Computed values

Calculations on the (0 0 1) facet of VCr2 (#139) (slab thickness = 8.6 Å) with DFT-LDA (remark: doubtful: it includes the strain energy of another functional's geometry) yield a surface energy of 4.23 J/m².